Computed values

Compound  Case  Functional  Remark  Result
rearranged form of bare β-Ga2O3(010), then modified (O replaced by 2 Cl: 0.7 per nm²)  recoil ejection of GaCl from the surface, single trajectory, E_recoil = 10.31 eV, GaCl with its bridging ligands kicked collectively along the outward normal, 3 Ga–O + 1 Cl–Ga bonds to the surface, Ga depth 0.93 Å below the top atom, cell area 1.37 nm², 0 K, leaving fragment = kicked atoms + ligands still attached − any lost  r2SCAN molecular dynamics  -  kinetic energy of the departing fragment along the surface normal at t = 148.15 fs 0.97 eV; kinetic energy of the departing fragment along the surface normal at t = 193.15 fs 0.52 eV
elemental silicon  Se_Si-Ni_i associate, total magnetic moment 1 μB for q = +1 and 0 μB for q = 0  HISS  such values missed their lab check  0 K emission peak width (FWHM) for capture of a CBM electron by the +1 charge state 0.06 eV; FWHM at 0 K of the luminescence from hole capture by a centre of charge 0 0.07 eV